Simulation summary

r2SCAN+rVV10//rev-vdW-DF2 gives the CCHCHC adsorbate on Ru(0001) (remark: the same calculation in rev-vdW-DF2 missed its lab check) a formation energy (against CH4(g) and H2(g)) of 3.81 eV.